[r2SCAN on HSE06 geometries] HfO2 (Pca21), N on O's site next to Sr on Hf's site, charge 0, spin 1/2, on the O site with 3 Hf at a mean 2.10 Å, about C1 symmetry, nucleus: O with 3 Hf at 2.06 to 2.15 Å, 2.65 Å from the atom with the most spin (remark: the electron may be partly the host's own; in a test radical the isotropic part was over 25% off the all-electron value): ¹⁷O A_iso = -14.3 MHz, ¹⁷O dipolar hyperfine coupling T (A∥ = a_iso + 2T) = -6.22 MHz
[GGA-PBEsol] clean Ru(0001) surface, band of the bend of CH bonded to two C and Ru (mixed with the C-C stretch of CH bonded to two C and Ru; the 4th highest in wavenumber of 7 such; 6 modes per cell) at the reacting site after the step RuCp2 → Ru(C5H5)* + C5H5*, cell area 1.0 nm² (remark: such values missed their lab check in r2SCAN+rVV10; the product may have lower forms): ω_harm (intensity-weighted mean) = 1018 cm-1